PBE gives Pt$_{3}$Pb$_{2}$TeS (R3m) an enthalpy of formation of -0.28 eV atom⁻¹.
r²SCAN predicts that HfZrNbN3 (P3m1) has an enthalpy of formation of -1.66 eV atom⁻¹.
rev-vdW-DF2 gives TaMoSe$_{2}$S$_{2}$ (P$\bar{6}$m2) (2/2 SL) an enthalpy of formation of -0.89 eV atom⁻¹.
MACE-MPA-0 (machine-learned potential) predicts that TiWAl$_{4}$ (F$\bar{4}$3m) has an enthalpy of formation of -0.11 eV atom⁻¹.
SCAN predicts that TaN (tantalum mononitride) (I4$_{1}$md) (remark: doubtful: it includes the strain energy of another functional's geometry) has an enthalpy of formation of -1.25 eV atom⁻¹. As measured, TaN (phase not stated) has a formation enthalpy of -242.62 kJ/mol (298 K).
r²SCAN predicts that a sheet of NbSe2 (remark: doubtful: it includes the strain energy of another functional's geometry) has an enthalpy of formation of -0.97 eV atom⁻¹.
r²SCAN gives Cu$_{3}$TeSe (Pm) (2/2 SL) (remark: doubtful: it includes the strain energy of another functional's geometry) an enthalpy of formation of -0.09 eV atom⁻¹.
LDA predicts that SnPb$_{3}$Te$_{4}$ (R3m) (remark: doubtful: it includes the strain energy of another functional's geometry) has an enthalpy of formation of -0.36 eV atom⁻¹.
PET-OMat-S (machine-learned potential) gives CoPt (P4/mmm) (3/3 SL) an enthalpy of formation of -0.02 eV atom⁻¹.
PBEsol predicts that ZrTiTa2W2 (Pmna) (2 + 2 superlattice) has an enthalpy of formation of 0.15 eV atom⁻¹.
PET-OMAD-S (machine-learned potential) predicts that C15 CaIr2 (Fd-3m) has an enthalpy of formation of -0.41 eV atom⁻¹.
PBEsol predicts that Pt$_{3}$Sb (I4/mmm) (remark: doubtful: it includes the strain energy of another functional's geometry) has an enthalpy of formation of -0.19 eV atom⁻¹.